{"formula": "Ca5MgTe5S", "sg": "Cm", "case": "+1.5% biaxial strain in the (100) plane, other dimensions held", "xc": "HSE06", "remark": "doubtful", "CBM effective mass [mₑ]": 0.37}
{"formula": "SrHOBr", "sg": "P63mc, no. 186", "xc": "TASK", "CBM effective mass [mₑ]": 0.40}
{"formula": "C7H8N4Te", "sg": "P21, no. 4", "xc": "LDA", "remark": "doubtful", "CBM effective mass [mₑ]": 5.48}
{"formula": "Al2RuTi", "sg": "F-43m, no. 216", "case": "(111) in-plane biaxial strain of +2.25%", "xc": "HSE06", "CBM effective mass [mₑ]": 0.38}
{"formula": "Hg3MgSe2Te2", "sg": "Cmm2, no. 35", "case": "same cell size and shape as MgCd3Se2Te2", "xc": "r2SCAN", "remark": "doubtful: the gap is so narrow that the bands may be inverted", "CBM effective mass [mₑ]": 0.04}
{"formula": "ZrNiO3", "sg": "R-3, no. 148", "xc": "HSE06", "remark": "doubtful", "CBM effective mass [mₑ]": 1.50}
{"formula": "SnPb3Te4", "sg": "C2/m, no. 12", "case": "(001) in-plane biaxial strain of -0.5%", "xc": "PBEsol", "remark": "doubtful", "CBM effective mass [mₑ]": 0.12}
{"formula": "TiHfMgO5", "sg": "Cmc21, no. 36", "xc": "PBEsol", "remark": "doubtful", "CBM effective mass [mₑ]": 2.41}
{"formula": "C12H12Cl4N2Pt", "sg": "P-1, no. 2", "xc": "rev-vdW-DF2", "CBM effective mass [mₑ]": 0.92}
{"formula": "BaAl2O4 (barium aluminate)", "sg": "P6322, no. 182", "xc": "optPBE-vdW", "CBM effective mass [mₑ]": 0.44}
{"formula": "Zn2CdMgO4", "sg": "R3m, no. 160", "xc": "SCAN", "CBM effective mass [mₑ]": 0.20}
{"formula": "C4H8N2S2", "sg": "C2/c", "case": "at 2 GPa", "xc": "HSE06+D3", "CBM effective mass [mₑ]": 1.18}
{"formula": "HgCd5SSe5", "sg": "P3m1, no. 156", "xc": "GLLB-SC", "CBM effective mass [mₑ]": 0.08}
{"formula": "C5FeO5", "sg": "C2/c, no. 15", "case": "P = 2 GPa", "xc": "HSE06+D3", "remark": "doubtful: two programs disagree under rVV10", "CBM effective mass [mₑ]": 3.29}
{"formula": "NbKS2", "sg": "P-6m2, no. 187", "xc": "vdW-DF-C09", "CBM effective mass [mₑ]": 0.84}
{"formula": "YAgS2", "sg": "Amm2, no. 38", "xc": "r2SCAN", "CBM effective mass [mₑ]": 0.54}
{"formula": "MgZnSe2", "sg": "R3m", "case": "+2.4% biaxial strain in the (10-10) plane, other dimensions held", "xc": "PBEsol", "CBM effective mass [mₑ]": 0.12}
{"formula": "ordered Hf0.75Zr0.25S2", "sg": "R-3m, no. 166", "xc": "optB88-vdW", "CBM effective mass [mₑ]": 0.49}
{"formula": "B2AsSb", "sg": "R3m, no. 160", "case": "same cell size and shape as B2PSb", "xc": "PBEsol", "CBM effective mass [mₑ]": 0.30}
{"formula": "SnGeSSe", "sg": "Pm, no. 6", "case": "[100], [001] shear strain component = +0.75%", "xc": "HSE06", "CBM effective mass [mₑ]": 0.29}
{"formula": "Na2Se (sodium selenide)", "sg": "Pn-3m, no. 224", "xc": "PBEsol", "CBM effective mass [mₑ]": 0.29}
{"formula": "Zn2Sb2O7", "sg": "C2/m, no. 12", "case": "ε_[001] = +2.4%, uniaxial", "xc": "AK13", "CBM effective mass [mₑ]": 0.38}
{"formula": "Lu2Sr2BaO6", "sg": "I4/mmm, no. 139", "case": "same cell size and shape as BaSr2Sc2O6", "xc": "PBEsol", "CBM effective mass [mₑ]": 1.03}
{"formula": "TaLa2NaO6", "sg": "P21/c, no. 14", "xc": "PBEsol", "CBM effective mass [mₑ]": 2.41}
{"formula": "coesite (SiO2)", "sg": "C2/c", "case": "+1.6% biaxial strain in the (010) plane", "xc": "r2SCAN", "CBM effective mass [mₑ]": 0.47, "measured": "SiO2 (amorphous): electron mass 0.5 m_e (film, tunnelling effective mass, thermally grown thin oxide, Fowler-Nordheim tunnelling)"}
{"formula": "Al2Sr2O5", "sg": "P4/mmm, no. 123", "xc": "LDA", "CBM effective mass [mₑ]": 0.44}
{"formula": "rhombohedral indium oxide", "case": "[1-100], [11-20] shear strain component = +2.25%", "xc": "BLYP", "CBM effective mass [mₑ]": 0.10, "measured": "unstrained In2O3 (cubic, Ia-3): electron mass 0.3 m_e"}
{"formula": "PtS (platinum(II) sulfide)", "sg": "P42/mmc, no. 131", "case": "biaxially strained by +1.5% in the (001) plane, cell otherwise fixed", "xc": "PBEsol", "CBM effective mass [mₑ]": 1.04}
{"formula": "α-mercury sulfide", "xc": "HSE06+D3", "CBM effective mass [mₑ]": 0.54, "measured": "HgS (zinc blende, F-43m): electron mass 0.05 m_e"}
{"formula": "Mg8S5Se2Te", "sg": "P3m1, no. 156", "xc": "PBEsol", "CBM effective mass [mₑ]": 0.23}
{"formula": "CdRb2GeSe4", "sg": "I-4, no. 82", "case": "same cell size and shape as K2CdGeSe4", "xc": "r2SCAN", "CBM effective mass [mₑ]": 0.33}
{"formula": "2H-molybdenum ditelluride", "xc": "vdW-DF3-opt2", "CBM effective mass [mₑ]": 0.50}